Simulation summary

At the collision theory for hard spheres 5 Å across level, the gas-phase ligand exchange TaI5 + Al(CH3)3 → Ta(CH3)I4 + Al(CH3)2I (remark: not checked against measurements; no saddle was found, and the real rate may be far lower; one step's saddle wasn't found in DFT) shows a log10 of an upper bound on the rate constant in cm³ molecule⁻¹ s⁻¹ (100 °C, high-pressure limit) of -9.6, a log10 of an upper bound on the rate constant in cm³ molecule⁻¹ s⁻¹ (200 °C, high-pressure limit) of -9.5, a log10 of an upper bound on the rate constant in cm³ molecule⁻¹ s⁻¹ (300 °C, high-pressure limit) of -9.5 and a log10 of an upper bound on the rate constant in cm³ molecule⁻¹ s⁻¹ (400 °C, high-pressure limit) of -9.4.